First-principles data

CoFe4Cr in F-43m, cubic by r2SCAN+rVV10 -> ΔH_f 0.4 eV/atom
AuSr2N in R3m, rhombohedral by HSE06 -> calculated lowest direct band-gap energy E_dir 1.448 eV
V2CSb in P6_3/mmc, hexagonal by HSE06 -> calculated E_gap 0.0 eV
NiCu2 in I4/mmm by LDA -> density of electronic states g(E) within roughly 0.2 eV on either side of the Fermi level 0.637 states/eV per atom, mean Fermi speed 4.598 10⁵ m/s
Hf3ZrV4Sn4 in Amm2 by r2SCAN -> ρ 9.377 g/cm3, nearest-neighbor distance averaged over all atoms 2.784 angstrom, lattice parameter a 5.556 angstrom, cell length b 5.556 angstrom, length of lattice vector c 14.98 angstrom, average nearest-neighbor distance around Hf (CN = 5) 2.873 angstrom
MgLu3O in Pm-3m by r2SCAN -> electrical resistivity at 300 K 36 μΩ cm
HfSc2MgO6 in R3, rhombohedral by MVS -> calculated lowest direct band-gap energy E_dir 5.463 eV
ordered W0.5Mo0.5Ru in Pmmm, orthorhombic by PET-OMAD-S (machine-learned potential) (remark: without LO-TO splitting) -> top zone-centre optical mode 220 1/cm
CoIr3 in Pm-3m, cubic, on the lattice of Ir3Rh by PBEsol+SOC -> density of electronic states g(E) within roughly 0.2 eV on either side of the Fermi level 1.509 states/eV per atom, maximum atom-resolved spin moment 0.009 μ_B
Au6Sb3Te2Se in Cm, monoclinic by PBEsol -> average nearest-neighbor distance around Te (CN = 3) 2.753 angstrom, average nearest-neighbor distance around Se (CN = 3) 2.695 angstrom
TiVB4 in P6/mmm, 2 + 2 superlattice by r2SCAN -> average volume per atom 8 A^3/atom
Pd5YTe in P4/mmm, tetragonal by WC -> average volume per atom 18 A^3/atom
Ga5P3As2 in Cm by LDA -> m_e* 0.07 m_0
FeMnLa2O6 in R-3, rhombohedral by LDA -> density of electronic states g(E) within roughly 0.2 eV on either side of the Fermi level 0.328 states/eV per atom, spin polarization near the Fermi level -99.59 %, maximum atom-resolved spin moment 3.575 μ_B
Sn2Al3CuY3 in P-62m, hexagonal by r2SCAN -> average volume per atom 22 A^3/atom
SnCdCu2STe3 in Cm, monoclinic, at 1 GPa by MACE-MPA-0 (machine-learned potential) (remark: without LO-TO splitting) -> top zone-centre optical mode 275 1/cm
CoCu2In2 in P3m1 by WC -> density of electronic states g(E) within roughly 0.2 eV on either side of the Fermi level 0.738 states/eV per atom, spin polarization near the Fermi level -21.67 %
γ-titanium monoaluminide by PBEsol -> density of electronic states g(E) within roughly 0.4 eV on either side of the Fermi level 0.900 states/eV per atom
ordered Cd0.5Hg0.5O in P6_3/mmc, hexagonal by PBEsol+U (remark: without LO-TO splitting) -> top zone-centre optical mode 711 1/cm
Ti2Ru3Al in P4/mmm, +1.2% biaxial strain in the (001) plane by SevenNet-l3i5 (machine-learned potential) (remark: without LO-TO splitting) -> top zone-centre optical mode 393 1/cm
RhNi5Sc2B4 in Cmmm, orthorhombic by PET-OMat-S (machine-learned potential) -> bulk modulus B 211 GPa
Al2Zn2Gd in I4/mmm, tetragonal by HSE06 -> density of electronic states g(E) within roughly 0.2 eV on either side of the Fermi level 0.209 states/eV per atom, spin polarization near the Fermi level -24.00 %, Hill-averaged shear modulus G_H 53.07 GPa, isotropic Young's modulus in the Voigt–Reuss–Hill (VRH) scheme 130.9 GPa, elastic stiffness constant C11 146.9 GPa, elastic stiffness constant C12 34.64 GPa
AuMo4C2As in P-6m2, hexagonal, on the lattice of Ta4AuC2As by PBEsol (remark: doubtful) -> basal-plane resistivity due to electron-phonon scattering at room temperature 90.11 μΩ cm, phonon-limited resistivity along the c axis at room temperature 156.5 μΩ cm, electron-phonon coupling constant λ 1.317, electronic mean free path at room temperature 1.312 nm
Ga3InSb2As2 in Pmm2, orthorhombic by r2SCAN -> density of electronic states g(E) within roughly 0.4 eV on either side of the Fermi level 0.030 states/eV per atom, maximum zone-centre vibrational frequency of the computational cell 242.5 1/cm, ΔH_mix relative to InGa3As4 (Pmm2) and InGa3Sb4 (Pmm2) 30.30 meV per atom